Simulation summary

## crystalline Pt3W on amorphous ZrO2 with 2 O/nm² between them
r2SCAN with HSE06 band edges results
remark: a learned potential made the glass; doubtful
hole injection barrier: 2.838 eV

## lanthanum aluminate (11−20) (rhombohedral perovskite structure) with a tin (100) overlayer
r2SCAN+rVV10 results
interfacial separation: 2.19 Å

## fluorite-type nickel disilicide (110)/pyrite cobalt disulfide (100) stack
r2SCAN+rVV10 results
interface separation energy: 0.78 J/m²
minimum distance across the interface d_min: 2.21 Å
work function difference (film minus the substrate): -0.13 eV

## tetragonal tin (100)/β-Ta2N (11-2-1) stack
r2SCAN+rVV10 results
interface separation energy: 2.38 J/m²
minimum distance across the interface d_min: 2.77 Å
work function difference (film minus the substrate): -0.27 eV

## tetragonal silver indium sulfide (110) deposited on tetragonal AlInP2 (100) [zincblende (110)], lattice match 3
r2SCAN+rVV10 results
remark: this method missed its lab check
valence band offset (film relative to the substrate): -0.10 eV
conduction band offset (film relative to the substrate): -1.12 eV

## tetragonal ditungsten boride (211)/bcc tantalum (110) stack
r2SCAN+rVV10 results
interface separation energy: 6.05 J/m²
minimum distance across the interface d_min: 2.24 Å
work function difference (film minus the substrate): -0.11 eV

## Sr on CdSe(10-10)
r2SCAN with HSE06 band edges results
remark: this method failed a lab check: a barrier's change between two contacts on one III–V crystal; this method failed a lab check: a barrier's change between two nitrides or other such compounds on Si or Ge
electron injection barrier: -0.43 eV
hole injection barrier: 1.85 eV

## hexagonal palladium silicide (0001)/antifluorite dirhodium phosphide (111) stack
r2SCAN+rVV10 results
interface separation energy: 3.29 J/m²
minimum distance across the interface d_min: 2.30 Å
work function difference (film minus the substrate): -0.15 eV